Simulation summary

compound	space group	system	theory	remark	top zone-centre optical mode [1/cm]
ReO₃	P6₃22, #182	+3% biaxial strain in the (0001) plane, other dimensions held	DFT (PBEsol)	without LO-TO splitting	858